First-principles data

[DFT-r2SCAN] RhAsS [P213]: ρ_calc = 7.119 g/cm3, mean NN distance = 2.337 Å, a-axis lattice constant = 5.807 Å, avg. NN distance at the S site (4 neighbors) = 2.388 Å; vs observed: RhAsS (pyrite-type derivative): density 7.22 g/cm³ (298 K, X-ray density)